Simulation summary

When TaCl3Br in C2/m is calculated with optB88-vdW, the conduction-band effective mass is 2.11 m_e. We ran r2SCAN on Ba4Co in Pm-3m and found that its computed bandgap is 0.00 eV.